Computed values

PBE gives a two-dimensional structure of tantalum disulfide (ε_biax = +2% in plane) (remark: doubtful) an energy relative to the unstrained cell of 8.852 meV/atom.